Within N12, the Cr_Mo defect (site 1 of 3) in trigonal SnMo3S7Te [P3m1, trigonal] (1-in-9 replacement) (remark: doubtful: it includes the strain energy of another functional's geometry) is found to have a substitution energy of 1.29 eV.